When a surface Al atom (bonded to 3 O, and to C of the adsorbate; 0.5 Å above the adsorbate-free surface's top heavy atom; one of 2 alike) beside reacted InMe3 (split into CH3In (on O) and 2 × CH3 (on Al)) on clean α-Al₂O₃(0001) (coverage 0.73 per nm²) is calculated with HSE06 ΔSCF on r²SCAN+rVV10 geometries (remark: its lab check passed, but had no case like this; other products may be lower), the Al 2p3/2 binding energy shift relative to the substrate peak is -0.90 eV.